Within HISS, Si-site In near the a-SiO2/a-InGaZnO4 interface (interface 1, depth 2.1 Å into a-SiO2, 4 oxygen neighbors) (remark: one site in one model; includes a wider rearrangement of the stack; involves a charge at which the stack's own anions bond to each other; not converged with the cell's size; its depth differs with its charge; the same calculation in HSE06 missed its lab check) is found to have a (+1/-1) charge transition level above the a-InGaZnO4 VBM of 1.76 eV.
O-site C near the a-Al2O3/a-InGaZnO4 interface (in the amorphous InGaZnO4, 6.9 Å away from interface 1) was studied in TASK (remark: one site in one model; a metastable level in HSE06; includes a wider rearrangement of the stack; an unsure charge correction; the same calculation in HSE06 missed its lab check), where its (+5/+4) charge transition level above the a-InGaZnO4 VBM equals 1.09 eV.